An O atom (bonded to 2 Ga and 2 Zn; 2.67 Å from the defect) at interstitial H (charge -1; as a hydroxyl; nearest metals Ga at 2.4 Å, Ga at 2.6 Å, Zn at 2.9 Å, In at 2.9 Å and Zn at 3.0 Å) in amorphous InGaZnO₄ (a-InGaZnO₄) was studied in DFT (r2SCAN) (remark: such values missed their lab check; a learned potential made the glass; it may ionize in a larger cell; metals trap two of the electrons, and in HSE06 such forms are almost never as stable as charge +1; includes a lasting rearrangement of the glass), where its C_Q(¹⁷O) equals -3.24 MHz and its EFG asymmetry parameter η equals 0.53.
An O atom (bonded to 2 In and 1 Ga; 3.96 Å from the defect) at interstitial H (charge -1; as H on metal; nearest metals In at 1.9 Å, In at 1.9 Å, In at 2.9 Å, Zn at 3.3 Å and Ga at 3.4 Å) in amorphous mixed oxide of indium, gallium and zinc in the atomic proportions 2:1:1 was studied in DFT (r2SCAN) (remark: such values missed their lab check; a learned potential made the glass; usually not the lowest form at this charge), where its C_Q(¹⁷O) equals 4.77 MHz and its EFG asymmetry parameter η equals 0.84.
Within HSE06 on r2SCAN geometries, an O atom (bonded to 1 In, 2 Ga and 1 Zn; 3.57 Å from the defect) at interstitial H (charge -1; as H on metal; nearest metals Zn at 1.6 Å, Ga at 2.2 Å, Zn at 2.7 Å, Ga at 2.9 Å and In at 3.0 Å) in amorphous mixed oxide of indium, gallium and zinc in the atomic proportions 1:3:2 (remark: such values missed their lab check; a learned potential made the glass; usually not the lowest form at this charge) is found to have a C_Q(¹⁷O) of -1.91 MHz.
An O atom (bonded to 1 In and 3 Zn at 1.91 to 2.16 Å) (the 3rd highest in coupling of 3 such) in amorphous In-Zn oxide (In:Zn = 1:3) (defect-free, quenched sample 4) was studied in HSE06 on r2SCAN geometries (remark: such values missed their lab check; a learned potential made the glass), where its C_Q(¹⁷O) equals -3.08 MHz.